DFT results

WC predicts that SrAgOF (P4/nmm) has a volume of 15.2 Å³ per atom.
DFT (PBEsol) predicts that ordered In0.4Ga0.6Sb (I-4m2) (+1.6% isotropic strain within the (001) plane) has a mean in-plane stress, positive in tension of 1.025 GPa.